DFT results

P-doped silica glass (PSG, atomic P/Si = 1/8, Si32P4O74 supercell), one triplet O2 molecule, at one cell's bottleneck, in a ring of 9 Si, 1 P and 10 O atoms, centred 2.06 Å from the nearest atom of the undisturbed glass, closest contact O to O 2.51 Å, at the transition state; r²SCAN+rVV10 (remark: the glass is a bond-switching model; the search can miss sites where the gas takes an electron or reacts); net Bader charge on the molecule: -0.04 e; retained fraction of the free molecule's spin moment, m/m_free: 0.98; intramolecular bond length: 1.224 Å; max. atomic displ. (host atoms): 0.48 Å; host strain energy: 0.29 eV
a-Ta2O5, one H2 molecule, site of lowest insertion energy in one supercell, nearest atom of the unperturbed glass 2.59 Å from its center, tightest contact H–O 2.36 Å, thermal motion neglected; r²SCAN+rVV10 (remark: a learned potential made the glass); net Bader charge on the molecule: 0.01 e; intramolecular bond length: 0.746 Å; max. atomic displ. (host atoms): 0.06 Å; host strain energy: 0.01 eV
ordinary-density a-SiO2 constructed with a bond-switching algorithm, one CO2 molecule, at one cell's bottleneck, in a ring of 7 Si and 7 O atoms, centred 2.5 Å from the nearest atom of the undisturbed glass, closest contact O to O 2.49 Å, at the transition state; r²SCAN+rVV10 (remark: the glass is a bond-switching model); net Bader charge on the molecule: -0.03 e; maximum bond length in the molecule: 1.172 Å; max. atomic displ. (host atoms): 0.18 Å; host strain energy: 0.17 eV
amorphous hydrogenated carbon (a-C:H) containing 36 at.% hydrogen (C96H54 model), one CH4 molecule, lowest-energy interstitial site of one cell, centre 2.79 Å from the nearest pristine host atom, shortest nonbonded contact H···H 2.20 Å, static configuration; r²SCAN+rVV10 (remark: the glass is a bond-switching model); net Bader charge on the molecule: 0.00 e; maximum bond length in the molecule: 1.094 Å; max. atomic displ. (host atoms): 0.08 Å; host strain energy: 0.00 eV
organosilicate glass (SiCOH) with CH3/Si = 1 (Si22C22O33H66 model), one H2 molecule, at the saddle point for passage through one cell's bottleneck, whose centre lies 1.32 Å from the closest atom of the undistorted glass network, closest approach 2.02 Å between H and H; r²SCAN+rVV10 (remark: the glass is a bond-switching model); net Bader charge on the molecule: 0.00 e; intramolecular bond length: 0.742 Å; max. atomic displ. (host atoms): 1.27 Å; host strain energy: 0.22 eV
a-HfSiO4, one N2 molecule, site of lowest insertion energy in one supercell, nearest atom of the unperturbed glass 2.97 Å from its center, tightest contact N–O 2.84 Å, thermal motion neglected; r²SCAN+rVV10 (remark: a learned potential made the glass); net Bader charge on the molecule: -0.03 e; intramolecular bond length: 1.112 Å; max. atomic displ. (host atoms): 0.04 Å; host strain energy: 0.01 eV
amorphous Si42C10O64 cell representing H-free SiOC with 9 at.% C, one CH4 molecule, site of lowest insertion energy in one supercell, nearest atom of the unperturbed glass 3.15 Å from its center, tightest contact H–O 2.77 Å, thermal motion neglected; r²SCAN+rVV10 (remark: the glass is a bond-switching model); net Bader charge on the molecule: 0.00 e; maximum bond length in the molecule: 1.094 Å; max. atomic displ. (host atoms): 0.08 Å; host strain energy: 0.00 eV
a-La2O3, one H2O molecule, site of lowest insertion energy in one supercell, nearest atom of the unperturbed glass 2.48 Å from its center, tightest contact H–O 1.47 Å, thermal motion neglected; r²SCAN+rVV10 (remark: a learned potential made the glass; for the intact gas, which may also react with the glass; a structure isn't fully relaxed); net Bader charge on the molecule: -0.12 e; maximum bond length in the molecule: 1.049 Å; max. atomic displ. (host atoms): 0.26 Å; host strain energy: 0.29 eV